Task: estimate the r²SCAN result for MnCa3N3 in P63/m.
Answer: ρ 3.25 g/cm3, decomposition energy (negative if stable) 24 meV atom⁻¹ and cohesive energy Ec 4.43 eV/atom

Task: estimate the r²SCAN result for V8Fe13Mg2O32 in C2/m.
Answer: ρ 4.83 g/cm3, decomposition energy (negative if stable) -2 meV atom⁻¹ and cohesive energy Ec 5.63 eV/atom

Q: What does r²SCAN give for Y2MoO6 in P2/c (no spin)?
A: The ρ is 5.51 g/cm3 and the cohesive energy Ec is 6.63 eV/atom.

Q: What does r2SCAN+U give for Ni7O8 in Fm-3m?
A: The ρ is 6.27 g/cm3 and the decomposition energy (negative if stable) is -15 meV atom⁻¹.

Task: estimate the r2SCAN+rVV10 result for GaHoBr6 in P21/c.
Answer: ρ 4.42 g/cm3 and decomposition energy (negative if stable) 20 meV atom⁻¹

Q: What does r²SCAN give for Ca10Cs5Br2Cl2F21 in Cmcm?
A: The ρ is 3.80 g/cm3, the decomposition energy (negative if stable) is 40 meV atom⁻¹ and the cohesive energy Ec is 4.92 eV/atom.

Task: estimate the r²SCAN result for In3YN4 in R3m.
Answer: ρ 6.55 g/cm3, decomposition energy (negative if stable) 51 meV atom⁻¹, cohesive energy Ec 4.32 eV/atom and DOS(EF) 0.09 per eV per atom

In the lab, CuB2O4 (tetragonal, I-42d) shows a density of 3.859 g/cm³.
Q: What does r2SCAN+U give for copper metaborate in P42/mcm?
A: The ρ is 4.36 g/cm3.

Task: estimate the r2SCAN+rVV10 result for Cu2AgAsO4 in Cc.
Answer: ρ 6.01 g/cm3, decomposition energy (negative if stable) 93 meV atom⁻¹ and cohesive energy Ec 4.05 eV/atom

Task: estimate the r2SCAN+rVV10 result for AlNa4NH4 in Imm2.
Answer: ρ 1.70 g/cm3, decomposition energy (negative if stable) 192 meV atom⁻¹ and cohesive energy Ec 2.63 eV/atom

Q: What does r2SCAN+rVV10 give for zirconyl carbonate in P-1?
A: The ρ is 3.59 g/cm3, the decomposition energy (negative if stable) is 72 meV atom⁻¹ and the cohesive energy Ec is 6.70 eV/atom.

Task: estimate the r2SCAN+U result for Cr2NbO6 in Pc.
Answer: ρ 5.19 g/cm3, decomposition energy (negative if stable) 14 meV atom⁻¹ and DOS(EF) 0.11 per eV per atom